DFT results

TASK gives Bi2Sb2STe5 (space group P2/m, #10) ((001)-plane biaxial strain: +1.5%, cell clamped out of plane) a calculated Eg (direct) of 0.684 eV.

hybrid DFT (HSE06) gives Sn2HfSiO6 (space group R3, #146) a calculated energy gap of 2.80 eV.

SevenNet-l3i5 (machine-learned potential) predicts that Y4AuAsSe2 (space group P2/m, #10) (+0.8% uniaxial deformation along [010]) has a ΔE vs. the undeformed cell of 0.238 meV atom⁻¹ and a uniaxial stress (tension positive) of 0.372 GPa.

hybrid DFT (HSE06) gives ScGaO3 (space group C2/c, #15) a formation energy from the elements of -2.90 eV per atom.

DFT (PBEsol) predicts that La6GdSe8 (space group Fm-3m, #225) ((001) in-plane biaxial strain of -1.2%) has an atomic volume of 28.1 Å3/atom.

MACE-MPA-0 (machine-learned potential) gives CaMnRhP2 (space group I-4m2, #119) a B0 of 87 GPa.

PET-OMat-S (machine-learned potential) predicts that La2AsSe (space group Fmmm, #69) has a formation energy from the elements of -1.83 eV per atom.

TASK gives Li4TiS4 (space group I-42m, #121) an electron effective mass of 1.46 m_e.

r2SCAN-L predicts that HfCoNiSi3 (space group R3m, #160) ((0001)-plane biaxial strain: +1.5%, cell clamped out of plane) has a density of states within about 0.2 eV of the Fermi energy of 0.340 states/eV per atom.

HSE12s gives SrCu4Sn2 (space group I4/mcm) (+2.4% biaxial strain in the (001) plane) an atomic volume of 19.8 Å3/atom.

DFT (PBEsol) predicts that W3Ge4 (space group I4/mmm, #139) has a c44 of 184.6 GPa, a Poisson's ratio (Voigt–Reuss–Hill average) of 0.207, a longitudinal acoustic velocity (polycrystalline average) of 5.546 km/s, a vt (polycrystal) of 3.370 km/s and a Debye temperature (elastic) of 449.9 K.

SOGGA11 gives NaSrHfNbO6 (space group F-43m, #216) an atomic volume of 13.4 Å3/atom.